First-principles data

According to r2SCAN+rVV10, double perovskite cesium silver indium bromide (space group Fm-3m) has a field gradient Vzz (Cs) of 0.00 ×10²¹ V/m², a field gradient Vzz (Ag) of 0.00 ×10²¹ V/m², a field gradient Vzz (In) of 0.00 ×10²¹ V/m², a field gradient Vzz (Br) of 31.2 ×10²¹ V/m², a field gradient's asymmetry (Br) of 0.00 and a quadrupole coupling size (Br) of 233 MHz.
At the r2SCAN+rVV10 level, Cs3SbSeS3 (space group R3c) shows a field gradient Vzz (Cs) of -10.5 ×10²¹ V/m², a field gradient's asymmetry (Cs) of 0.18, a quadrupole coupling size (Cs) of 0.875 MHz, a highest NQR line (Cs) of 0.187 MHz, a field gradient Vzz (Sb) of -2.71 ×10²¹ V/m² and a field gradient's asymmetry (Sb) of 0.00.
At the r2SCAN+rVV10 level, Li2KAsSe4 (space group I-42m) shows a field gradient Vzz (K) of 0.17 ×10²¹ V/m², a field gradient's asymmetry (K) of 0.00, a quadrupole coupling size (K) of 0.247 MHz, a highest NQR line (K) of 0.124 MHz, a field gradient Vzz (Li) of 0.137 ×10²¹ V/m² and a field gradient's asymmetry (Li) of 0.00.
According to DFT (r2SCAN), Fe2Co5AlB2 (space group P4/mbm) has a field gradient Vzz (Fe) of 1.59 ×10²¹ V/m², a field gradient's asymmetry (Fe) of 0.05, a field gradient Vzz (Al) of -0.19 ×10²¹ V/m², a field gradient's asymmetry (Al) of 0.00, a quadrupole coupling size (Al) of 0.687 MHz and a highest NQR line (Al) of 0.206 MHz.
According to DFT (r2SCAN), PtZnF5 (space group C2/c) has a field gradient Vzz (Zn) of 3.50 ×10²¹ V/m², a field gradient's asymmetry (Zn) of 0.36, a quadrupole coupling size (Zn) of 10.3 MHz and a highest NQR line (Zn) of 3.02 MHz.
At the DFT (r2SCAN) level, NiCu4Se4 (space group I-42m) shows a field gradient Vzz (Ni) of 0.53 ×10²¹ V/m², a field gradient's asymmetry (Ni) of 0.26, a quadrupole coupling size (Ni) of 2.06 MHz, a highest NQR line (Ni) of 1.04 MHz, a field gradient Vzz (Se) of 9.85 ×10²¹ V/m² and a field gradient's asymmetry (Se) of 0.13.
According to r2SCAN+rVV10, FeCeCsSe3 (space group Cmcm) has a field gradient Vzz (Cs) of 4.46 ×10²¹ V/m², a field gradient's asymmetry (Cs) of 0.88, a quadrupole coupling size (Cs) of 0.370 MHz, a highest NQR line (Cs) of 0.073 MHz, a field gradient Vzz (Fe) of 13.6 ×10²¹ V/m² and a field gradient's asymmetry (Fe) of 0.72.
At the r2SCAN+rVV10 level, ZrAgNaTe3 (space group P2_1/m) shows a field gradient Vzz (Na) of 0.34 ×10²¹ V/m², a field gradient's asymmetry (Na) of 0.35, a quadrupole coupling size (Na) of 0.867 MHz, a highest NQR line (Na) of 0.442 MHz, a field gradient Vzz (Ag) of 1.65 ×10²¹ V/m² and a field gradient's asymmetry (Ag) of 0.37.
At the DFT (r2SCAN) level, In3AgPtIrY3 (space group P-6) shows a field gradient Vzz (Y) of 6.15 ×10²¹ V/m², a field gradient's asymmetry (Y) of 0.39, a field gradient Vzz (Ag) of 4.73 ×10²¹ V/m², a field gradient's asymmetry (Ag) of 0.00, a field gradient Vzz (In) of -9.87 ×10²¹ V/m² and a field gradient's asymmetry (In) of 0.46.
According to DFT (r2SCAN), Sn2AgCa (space group P4/mmm) has a field gradient Vzz (Ca) of 0.24 ×10²¹ V/m², a field gradient's asymmetry (Ca) of 0.00, a quadrupole coupling size (Ca) of 0.232 MHz, a highest NQR line (Ca) of 0.050 MHz, a field gradient Vzz (Ag) of -1.33 ×10²¹ V/m² and a field gradient's asymmetry (Ag) of 0.00.
At the DFT (r2SCAN) level, GaIn12Sr2 (space group P4/nbm) shows a field gradient Vzz (Sr) of 0.81 ×10²¹ V/m², a field gradient's asymmetry (Sr) of 0.01, a quadrupole coupling size (Sr) of 5.97 MHz, a highest NQR line (Sr) of 0.996 MHz, a field gradient Vzz (Ga) of -1.26 ×10²¹ V/m² and a field gradient's asymmetry (Ga) of 0.00.
According to r2SCAN+rVV10, MgGdRbSe3 (space group Cmcm) has a field gradient Vzz (Rb) of 1.02 ×10²¹ V/m², a field gradient's asymmetry (Rb) of 0.38, a quadrupole coupling size (Rb) of 3.29 MHz, a highest NQR line (Rb) of 1.69 MHz, a field gradient Vzz (Gd) of 8.77 ×10²¹ V/m² and a field gradient's asymmetry (Gd) of 0.44.
At the DFT (r2SCAN) level, trivanadium tetrasulfide (space group P6_3/m) shows a field gradient Vzz (V) of -3.37 ×10²¹ V/m², a field gradient's asymmetry (V) of 0.53, a quadrupole coupling size (V) of 4.23 MHz and a highest NQR line (V) of 0.880 MHz.
At the r2SCAN+U level, K2BaUF8 (space group I-4m2) shows a field gradient Vzz (Ba) of -4.54 ×10²¹ V/m², a field gradient's asymmetry (Ba) of 0.04, a quadrupole coupling size (Ba) of 25.9 MHz, a highest NQR line (Ba) of 13.0 MHz, a field gradient Vzz (F) of 3.78 ×10²¹ V/m² and a field gradient's asymmetry (F) of 0.24.
At the DFT (r2SCAN) level, CaZr5N6 (space group C2/m) shows a field gradient Vzz (Ca) of -0.31 ×10²¹ V/m², a field gradient's asymmetry (Ca) of 0.46, a quadrupole coupling size (Ca) of 0.301 MHz and a highest NQR line (Ca) of 0.063 MHz.
According to DFT (r2SCAN), Bi2InPd8 (space group Immm) has a field gradient Vzz (In) of -2.20 ×10²¹ V/m², a field gradient's asymmetry (In) of 0.91, a quadrupole coupling size (In) of 41.1 MHz, a highest NQR line (In) of 6.36 MHz, a field gradient Vzz (Bi) of -20.3 ×10²¹ V/m² and a field gradient's asymmetry (Bi) of 0.56.
According to r2SCAN+rVV10, Rb3CrPu2Te6 (space group C2/m) has a field gradient Vzz (Cr) of -0.39 ×10²¹ V/m², a field gradient's asymmetry (Cr) of 0.91, a quadrupole coupling size (Cr) of 1.40 MHz and a highest NQR line (Cr) of 0.792 MHz.
According to r2SCAN+U, KYCu2O4 (space group P4/mmm) has a field gradient Vzz (K) of -3.12 ×10²¹ V/m², a field gradient's asymmetry (K) of 0.00, a quadrupole coupling size (K) of 4.55 MHz, a highest NQR line (K) of 2.28 MHz, a field gradient Vzz (Y) of -2.12 ×10²¹ V/m² and a field gradient's asymmetry (Y) of 0.00.
According to r2SCAN+rVV10, Y2LaCs3S6 (space group C2/m) has a field gradient Vzz (La) of 7.61 ×10²¹ V/m², a field gradient's asymmetry (La) of 0.05, a quadrupole coupling size (La) of 37.9 MHz, a highest NQR line (La) of 8.12 MHz, a field gradient Vzz (Y) of 2.24 ×10²¹ V/m² and a field gradient's asymmetry (Y) of 0.04.
According to r2SCAN+rVV10, Bi4Y5S (space group I4/m) has a field gradient Vzz (Bi) of -1.74 ×10²¹ V/m², a field gradient's asymmetry (Bi) of 0.20, a quadrupole coupling size (Bi) of 17.7 MHz, a highest NQR line (Bi) of 2.94 MHz, a field gradient Vzz (S) of 1.13 ×10²¹ V/m² and a field gradient's asymmetry (S) of 0.00.
According to DFT (r2SCAN), Co10MoB3 (space group Fm-3m) has a field gradient Vzz (Mo) of 0.00 ×10²¹ V/m², a field gradient Vzz (B) of 0.19 ×10²¹ V/m², a field gradient's asymmetry (B) of 0.00, a quadrupole coupling size (B) of 0.189 MHz and a highest NQR line (B) of 0.094 MHz.
According to DFT (r2SCAN), ordered Cs0.5Rb0.5TcO4 (space group R-3m) has a field gradient Vzz (Cs) of 1.03 ×10²¹ V/m², a field gradient's asymmetry (Cs) of 0.00, a quadrupole coupling size (Cs) of 0.086 MHz, a highest NQR line (Cs) of 0.018 MHz, a field gradient Vzz (Rb) of -7.70 ×10²¹ V/m² and a field gradient's asymmetry (Rb) of 0.00.
According to DFT (r2SCAN), CsRbGeO3 (space group C2/m) has a field gradient Vzz (Cs) of 4.03 ×10²¹ V/m², a field gradient's asymmetry (Cs) of 0.38, a quadrupole coupling size (Cs) of 0.334 MHz, a highest NQR line (Cs) of 0.071 MHz, a field gradient Vzz (Rb) of -3.50 ×10²¹ V/m² and a field gradient's asymmetry (Rb) of 0.20.
At the DFT (r2SCAN) level, Sn2PtAc (space group Cmcm) shows a field gradient Vzz (Ac) of 11.8 ×10²¹ V/m² and a field gradient's asymmetry (Ac) of 0.42.